Simulation summary

Within r2SCAN+D3(BJ), La2HFCl4 [C2/m] is found to have a LaHCl2–LaFCl2 mixing energy (P63/mmc endmembers as reference) of 2.691 meV per atom.